With r²SCAN, we obtain for the rhombohedral Hf2ZrN2 (11-20) surface (space group R3m) (d_slab = 11.2 Å) a surface energy of 2.4 J/m^2. With GGA-PBEsol, we obtain for the trigonal MgAuP (11-20) surface (space group P3m1) (d_slab = 10.3 Å) a surface energy of 0.7 J/m^2. Calculations on the tetragonal LaRu2Si2N (1 0 0) surface (space group I4/mmm) (d_slab = 4.1 Å) with r²SCAN yield a surface energy of 2.0 J/m^2. With PET-MAD-S 1.6 (machine-learned potential), we obtain for the hexagonal CaY2Cu6 (10-10) surface (space group P6/mmm) (d_slab = 18.8 Å) a surface energy of 1.4 J/m^2. Calculations on the tetragonal Ti3Mo2Co (1 0 1) surface (space group P4/mmm) (d_slab = 11.6 Å) with GGA-PBEsol yield a surface energy of 2.6 J/m^2. With PET-OMat-S (machine-learned potential), we obtain for the tetragonal SrMoNiP2 (1 0 0) surface (space group I-4m2) (d_slab = 7.8 Å) a surface energy of 1.3 J/m^2. With PET-OMat-S (machine-learned potential), we obtain for the monoclinic TiAg2Cu3Al4 (0 1 0) surface (space group Cm) (d_slab = 8.3 Å) a surface energy of 1.0 J/m^2. With MACE-MPA-0 (machine-learned potential), we obtain for the (100) surface of HfNiSi3 (space group Cmmm) (5.8 Å film) a surface energy of 1.5 J/m^2.